Calculated properties

1. MnP-type PdGe (space group Pnma), (110) surface, 4.5 Å film: r2SCAN+SOC (remark: doubtful: the average over energy may be far from the value at the Fermi level itself, and can even change the other way) average DOS within approximately ±0.2 eV of the Fermi level 0.390 states/eV per atom
2. ZrAuGa (space group P63mc), (11-20) surface, 4.4 Å film: HSE03 theoretical electronic band gap 0.00 eV
3. Al12 Ga3 Zn1 (space group P4/mmm), neutral point defect V_Al (site 2 of 5), 32-atom host supercell, chemical potentials taken from the elemental phases: MACE-MPA-0 (machine-learned potential) formation enthalpy 0.37 eV
4. (10-11)-oriented 4H-Ag surface (space group P6_3/mmc), film thickness 9.0 Å: r2SCAN surface energy 1.00 J m⁻² [experimental value: Ag (Fm-3m): mean surface energy = 1.13 J/m² (solid-vapor)]